{"formula": "INaO6Pd (11-20)", "sg": "P312", "case": "5.1 Å film", "xc": "PBEsol+DMFT", "maximum PM-phase persistent d-shell moment [Bohr magnetons]": 0.028, "largest instantaneous d-shell magnetic moment [Bohr magnetons]": 1.033}